formula & space group & case & method & remark & substitution energy [eV] \\
\hline
BaSe3 & P21212 & Br substituting for Se (site 2 of 3), 1 in 24 & DFT (PBEsol) & doubtful & -0.62 \\
RbNa2TaSe4 & I-42m & Br substituting for Se, 1 in 16 & hybrid DFT (HSE06) & doubtful: it includes the strain energy of another functional's geometry & 0.61 \\
B20 NiSi & - & Nb$_{Si}$ defect, 1 of 16 replaced & DFT (r2SCAN) & - & 0.03 \\
Sc3In2GaN6 & Pm & Zr substituting for Sc (site 3 of 3), 1 in 12 & DFT-LDA & doubtful: it includes the strain energy of another functional's geometry & 0.62 \\
intermetallic MoIr$_{2}$ & Pnma & Pt$_{Ir}$ defect (site 2 of 2), 1 of 16 replaced & MACE-MPA-0 (machine-learned potential) & - & 0.15 \\
yttrium scandium gallium nitride (Y$_{2}$Sc$_{2}$GaN$_{5}$) & R3m & Pb$_{Sc}$ defect (site 2 of 2), 1 of 6 replaced & r2SCAN+rVV10 & doubtful: it includes the strain energy of another functional's geometry & 7.13 \\
magnesium yttrium platinum silicide (Mg$_{3}$Y$_{3}$PtSi$_{2}$) & P31m & Zn$_{Si}$ defect, 1 of 12 replaced & r2SCAN+D3(BJ)-ATM+SOC & - & 1.53 \\
intermetallic Mg$_{5}$AgZn$_{2}$ & Fmmm & Al$_{Zn}$ defect, 1 of 8 replaced & DFT (r2SCAN) & doubtful & 0.54 \\
Na2 Sb1 Sc1 Se4 & P2/m & Ge-for-Sb substitution, site fraction 1/4 & r2SCAN+D3(BJ) & doubtful: it includes the strain energy of another functional's geometry & 0.54 \\
intermetallic HfPd$_{12}$In$_{3}$ & P4/mmm & Pt$_{Pd}$ defect (site 2 of 5), 1 of 24 replaced & MS1 & doubtful: it includes the strain energy of another functional's geometry & 0.05 \\
rhodium cobalt antimonide (RhCo$_{3}$Sb$_{12}$) & R$\bar{3}$ & As$_{Sb}$ defect (next to 1 Co, 1 Rh and 2 Sb), 1 of 24 replaced & DFT (PBEsol) & - & 0.07 \\
ilmenite-type NbLiO$_{3}$ & - & Re$_{Nb}$ defect, 1 of 8 replaced & r2SCAN+rVV10 & doubtful: the run may have ended in a false, metastable or unconverged electronic or spin state & 5.51 \\
magnesium aluminum oxide (MgAl$_{2}$O$_{4}$) & I4$_{1}$/amd & Pd$_{Mg}$ defect, 1 of 4 replaced & DFT (r2SCAN) & - & 7.64 \\
titanium molybdenum carbide (TiMoC) & R3m & N$_{C}$ defect (site 2 of 2), 1 of 8 replaced & DFT (PBEsol) & - & -1.43 \\
intermetallic ZrTiIr & C2/m & Hf$_{Zr}$ defect, 1 of 12 replaced & hybrid DFT (HSE06) & doubtful: it includes the strain energy of another functional's geometry & 0.00 \\
intermetallic Ti$_{2}$Pd$_{3}$In & P$\bar{3}$m1 & Zr$_{Ti}$ defect (next to 3 In, 8 Pd and 3 Ti), 1 of 12 replaced & PET-MAD-S 1.6 (machine-learned potential) & - & -0.30 \\
intermetallic Rh$_{3}$Sn & I4/mmm & Bi$_{Sn}$ defect, 1 of 8 replaced & DFT (PBEsol) & - & 1.37 \\
intermetallic CrNi$_{3}$ & P4/mmm & Co$_{Ni}$ defect (next to 12 Ni), 1 of 27 replaced & DFT (r2SCAN) & doubtful: the cell isn't fully relaxed & -2.30 \\
silver mercury gallium telluride (AgHg$_{2}$GaTe$_{4}$) & I$\bar{4}$2m & P$_{Te}$ defect, 1 of 16 replaced & hybrid DFT (HSE06) & doubtful: it includes the strain energy of another functional's geometry & 1.43 \\
intermetallic Ag$_{9}$Cu$_{3}$Sn$_{4}$ & Pm & Ge$_{Sn}$ defect (site 4 of 4), 1 of 8 replaced & hybrid DFT (HSE06) & doubtful: it includes the strain energy of another functional's geometry & 0.52 \\
ZnCd$_{5}$Se$_{5}$Te & Pmm2 & Ga$_{Cd}$ defect (site 5 of 5), 1 of 10 replaced & DFT (PBEsol) & - & 0.73 \\
scandium cobalt silicide (Sc$_{2}$Co$_{3}$Si) & P6$_{3}$/mmc & Ge$_{Si}$ defect, 1 of 6 replaced & DFT (r2SCAN) & - & 0.59 \\
lanthanum scandium aluminum oxide (La$_{2}$ScAlO$_{6}$) & P2$_{1}$/c & Ca$_{Sc}$ defect, 1 of 4 replaced & PET-OMat-S (machine-learned potential) & - & 3.51 \\
nickel copper sulfide (Ni$_{3}$CuS$_{8}$) & R$\bar{3}$ & Zn$_{Ni}$ defect, 1 of 6 replaced & DFT (PBEsol) & - & 0.02 \\
Si$_{7}$C$_{3}$Ge$_{4}$ & P1 & Ga$_{Si}$ defect (site 6 of 7), 1 of 14 replaced & DFT (r2SCAN) & - & -0.27 \\
intermetallic Ta$_{2}$MoZn & P4/mmm & Ga$_{Zn}$ defect, 1 of 8 replaced & MACE-MPA-0 (machine-learned potential) & - & -0.49 \\
BaPbTa2O6 & Cmmm & S substituting for O (6-fold site), 1 in 18 & vdW-DF2 & - & 4.12 \\
Fe15Ni & Pm-3m & Co substituting for Fe (site 4 of 4), 1 in 30 & DFT (PBEsol) & - & -0.01 \\
lanthanum palladium gold antimonide (La$_{2}$Pd$_{4}$AuSb$_{3}$) & C222 & Li$_{Pd}$ defect (site 2 of 3), 1 of 12 replaced & TM & doubtful: it includes the strain energy of another functional's geometry & 0.02 \\
intermetallic PdSn$_{5}$ & Fmmm & Zn$_{Pd}$ defect, 1 of 4 replaced & BEEF-vdW & doubtful: it includes the strain energy of another functional's geometry & 1.18 \\
Y2Pt4Ga3Si & P-4m2 & Pb substituting for Si, 1 in 4 & DFT (PBEsol) & - & 1.92 \\
Co2AlSi2 & P-3m1 & Ga substituting for Si, 1 in 18 & hybrid DFT (HSE06) & - & 0.70 \\